DFT results

| Compound | Case | Method | Remark | Base-10 logarithm of the equilibrium fractional coverage of the intact adsorbate at 250 °C, without reactions |
|---|---|---|---|---|
| a-SiO2 (4.1 Si-CH3/nm²) | (cyclopentadienyl)tris(dimethylamido)hafnium adsorbed, at a gas pressure of 10 Pa, in a 1.45 nm² simulation cell | transition-state theory on optB88-vdW//r2SCAN+rVV10 | not checked against measurements; one patch of a glass that a learned potential made; the slab may have a lower form | -5.6 |